C32H28Cl4CuN6O2 (P-1) by DFT-HSE06 → maximum magnitude of the atomic-sphere moment μ(Cu) 0.68 μB